DFT results

1. gas-phase reaction FeBr → Fe + Br: a collision-limit estimate on r2SCAN-D4//PBE0-D3(BJ) (remark: not checked against measurements; a ground state's spin is unsure) log10 k∞ (s⁻¹), upper bound, 200 °C -19.9, log10 k∞ (s⁻¹), upper bound, 300 °C -13.8, log10 k∞ (s⁻¹), upper bound, 400 °C -9.6
2. surface reaction SiCl4(a) → SiCl3(a) + Cl(a) on the Si termination of hexagonal MoSi2(10-11): r2SCAN+rVV10//rev-vdW-DF2 (remark: not checked against measurements) reaction energy at infinite separation of the adsorbed species -0.85 eV
3. hydroxylated α-Al2O3(0001) surface with 15.3 bridging OH groups per nm², O atom (in C12H27HfO3; bonded to C and Hf; accepting an H bond from O; O-C 1.41 Å, O-Hf 2.01 Å) of the adsorbed product of the step O-H* + Hf(OtBu)4 → O-Hf(OtBu)3* + tBuOH, adsorption density 0.73 nm⁻²: PBEsol ΔSCF on r2SCAN+rVV10 geometries (remark: not checked against measurements; the product may have lower forms) core-level O 1s binding-energy shift (relative to O bonded to C and Hf in gaseous Hf(OtBu)4) -1.86 eV
4. amorphous oxide of Ga and Zn in the atomic ratio 1:2, Zn atom (bonded to 5 O; 3.81 Å from the defect) at interstitial H (charge -1; as a hydroxyl; nearest metals Zn at 2.4 Å, Ga at 2.5 Å, Zn at 2.5 Å, Zn at 2.5 Å and Ga at 3.0 Å): LAK on r2SCAN geometries (remark: such values missed their lab check; a learned potential made the glass; metals trap two of the electrons, and in HSE06 such forms are almost never as stable as charge +1) QCC C_Q for Zn-67 13.6 MHz